DFT results

1. Ta2Cr3Si (space group R-3m): r2SCAN meta-GGA resistivity times mean free path along worst axis 24.0 ×10⁻¹⁶ Ω m²